borosilicate glass with four B to 15 Si (modelled as Si30B8O72), reaction Si-O + NH3 → Si-NH2 + H-O of one molecule with one Si-O bond, mean over 3 typical bonds
functional: r2SCAN+rVV10
remark: barely checked against measurements; the glass is a bond-switching model; probably about 0.2 eV too low, to judge by coupled cluster on molecules
barrier height ΔE‡ relative to the infinitely separated molecule and glass: 1.51 eV